Computed values

## diamond cubic Si (Fd-3m), Zn on Si's site, charge -2
HSE06 results
shortest Zn–Si distance around Zn (×4): 2.34 Å
Zn–Si stretching force constant for the 4 nearest Si neighbors: 6.4 eV/Å²